Simulation summary

Q: What does a calculation of effective masses (r2SCAN on HSE06's structure, without spin-orbit coupling) give for Ba2PoO4 (I4/mmm) (remark: or more)?
A: The hole mass in the heaviest direction is 50 mₑ.